ZrHfMn (No. 74) by SevenNet-0 (machine-learned potential) -> formation enthalpy 0.03 eV per atom
ordered Mg0.25Cd0.25Zn0.5O (No. 156) by PBE+D3 (remark: doubtful: it includes the strain energy of another functional's geometry) -> formation enthalpy -1.62 eV per atom
Cd3Sn5O8 (No. 99) by PBE+D3(BJ) -> formation enthalpy -1.03 eV per atom
Lu2GaScS6 (No. 187) by DFT-LDA -> formation enthalpy -1.63 eV per atom
Na2InPb (No. 216) by GGA-PBE -> formation enthalpy -0.12 eV per atom
Cu3Sn4O12 (No. 204) by SevenNet-l3i5 (machine-learned potential) -> formation enthalpy -1.16 eV per atom
GaS (R3m) by revTPSS (remark: doubtful: it includes the strain energy of another functional's geometry) -> formation enthalpy -0.64 eV per atom [measured: GaS (P63/mmc): formation enthalpy = -194.1 kJ/mol (298 K)]
ordered PtNiSi0.5Ge1.5 (No. 6) by DFT-LDA (remark: doubtful: it includes the strain energy of another functional's geometry) -> formation enthalpy -0.48 eV per atom